Task: estimate the r²SCAN result for Al at the Σ5 (210)[001] symmetric tilt grain boundary in fcc Cu (one solute atom per 0.86 nm²) (remark: not checked against measurements).
Answer: E<sub>seg</sub>^FS (substitutional site in bulk Cu → as-cleaved surface site, negative = bound) -0.02 eV